Simulation summary

crystal, symmetry, case, method, result
Co5CuAl6, Cmmm, -, DFT-HSE06, density of states within about 0.4 eV of the Fermi energy 0.253 states/eV per atom; spin polarization P close to the Fermi level 2.58 %; highest spin moment of any atom 1.193 μB
MgSc3N, P1, "V_Sc^0 (site 3 of 6), 30-site supercell", DFT-PBEsol, density of states within about 0.4 eV of the Fermi energy 0.983 states/eV per atom
TaMo3S4Te4, Pm, -, rVV10, density of states within about 0.4 eV of the Fermi energy 0.328 states/eV per atom
YPtSn, P31m, -, MS-B86bl, density of states within about 0.4 eV of the Fermi energy 0.356 states/eV per atom